DFT (PBEsol) run on L12 Pt3Cd (111), 9.2 Å thin film finished: surface formation energy = 1.5 J/m²